GFN1-xTB (tight binding) gives GeSi2N4 (Cc) (+0.5% uniaxial strain along [010]) (remark: doubtful) a hole mass (harmonic mean over directions) of 2.773 m_e.